Computed values

We ran PET-OMAD-S (machine-learned potential) on the (10-10) wurtzite MgO surface (thickness t = 5.7 Å) and found that its E_surf is 1.37 J/m^2. When MgO (Fm-3m) is measured, the mean surface energy is 1.2 J/m² (approximate).
When the (10-10) Fe2P-type BaCl2 surface (thickness t = 20.8 Å) is calculated with HSE06@PBE, the VBM depth below vacuum is 7.81 eV.
When MnNi6O8 [R-3m] is calculated with PBE, the a-axis length is 5.926 Å and the unit-cell edge length c is 14.31 Å.
We ran PBE+D3(BJ) on a Br-on-Se substitution (next to 2 Hf and 1 Pt) in PtHfS2Se2 [Pm] (1 of 8 replaced) (remark: doubtful) and found that its total spin moment m_s of the cell is 0.333 Bohr magnetons and its largest on-site spin moment is 0.117 Bohr magnetons.
We ran RPBE on the (0001) surface of NbC [P63/mmc] (6.7 Å film) and found that its E_surf is 1.46 J/m^2. In experiments on NbC (Fm-3m), the mean surface energy is 2.35 J/m².
We ran PBEsol on the (100) AlY2Si2 surface [Immm] (thickness t = 8.1 Å) and found that its work function Φ is 3.68 eV.
We ran r2SCAN on Al2O3 [R-3] and found that its ΔE_f is -3.23 eV/atom. In experiments on Al2O3 (rhombohedral, R-3c), the formation enthalpy is -1675.7 kJ/mol (298 K).
We ran PBEsol on a neutral O-site vacancy (site 5 of 6) in NbTa3O10 [Amm2] (periodic cell with 28 atoms) and found that its mean outward relaxation of the nearest neighbours around the defect is -0.173 Å and its greatest distance moved by any host atom is 0.274 Å.